First-principles data

In7GaSe8, neutral Se-on-In antisite (site 1 of 3) in a sheet, 32-atom cell by HSE06 hybrid DFT (remark: doubtful) => electron affinity 5.26 eV
half-Heusler DyPdBi by DFT (PBEsol) => density of states within about 0.4 eV of the Fermi level 2.017 states/eV per atom, spin polarisation near the Fermi level -88.99 %, largest spin moment on one atom 4.744 μB
TiSn2PtSe8 (P1) by rVV10 => density of states within about 0.4 eV of the Fermi level 0.358 states/eV per atom
Sc₄AuGa₃ (P4/mmm) by r2SCAN+D3(BJ)-ATM (remark: doubtful: it includes the strain energy of another functional's geometry) => formation energy -0.72 eV/atom
CdSnZnO₃ (010) surface (P2₁/m), d_slab = 6.6 Å by TM (remark: doubtful: it includes the strain energy of another functional's geometry) => surface energy 0.78 J/m2
TaPtAl (F4̄3m), neutral Pt on the Ta site, supercell size: 24 atoms by r2SCAN meta-GGA => mean outward shift of the defect site's first shell of neighbours 0.066 Å, largest shift of a host atom 0.066 Å
InGa₅Al₂N₄P₄ (P1) by MACE-MPA-0 (machine-learned potential) => longitudinal speed of sound in a polycrystal 5.668 km/s, transverse speed of sound in a polycrystal 2.988 km/s, elastic Debye temperature 393.6 K
Zn2VO4 (Imma), Au substituting for Zn (4-fold site), 1 in 8 by HSE06 hybrid DFT => substitution energy 5.19 eV